Calculated properties

Formula & Symmetry & Case & Theory & Remark & Result \\
\hline
ErZr2Fe9 & R-3m & (11-26) surface & r²SCAN & - & work function 3.89 eV \\
ThMnAl & Imma & - & r²SCAN & - & formation enthalpy -0.30 eV per atom \\
trirutile Cr$_2$WO$_6$ & - & (110) slab & r²SCAN & - & E$_{ads}$(H) on an anion -0.43 eV \\
monoclinic KN$_3$O$_4$ & P2$_1$/c & - & HSE06 & - & calculated E$_{gap}$ 4.51 eV \\
tetragonal Sr$_4$Bi$_2$O & I4mm & tellurium at the bismuth position & a hydrogen-like model (on r²SCAN+rVV10's band mass) & a hydrogen-like estimate & donor ionization energy ΔE$_D$ from the conduction band edge 0.01 eV; ionisation energy of the defect's deepest level with respect to the closer band edge 0.01 eV \\
triclinic CaAs$_2$P & P$\bar{1}$ & (100) slab & r²SCAN+rVV10 & - & VBM depth below vacuum 3.41 eV \\
trigonal Ga$_4$Al$_2$O$_9$ & P$\bar{3}$c1 & - & HISS & - & calculated E$_g$ (HISS) 6.76 eV; calculated HISS minimum direct gap minus fundamental gap 0.14 eV \\
Sr8Cr7O28(SO4) & P1 & - & r²SCAN & - & bulk modulus B$_0$ 62 GPa \\
Sc2(CN2)3 & R-3c & start: r²SCAN & GW (G₀W₀@r²SCAN) & - & calculated E$_{gap}$ 5.57 eV \\
monoclinic Mg$_2$CdSe$_3$ & Cc & (010) slab & r²SCAN+rVV10 & - & VBM depth below vacuum 6.45 eV \\
orthorhombic CaPd$_2$As & Pnma & - & PBEsol & - & shear modulus 37 GPa; E 101 GPa \\
rhombohedral ordered GeTe$_{0.875}$Se$_{0.125}$ & R3m & - & r²SCAN+rVV10 & - & formation enthalpy -0.05 eV per atom \\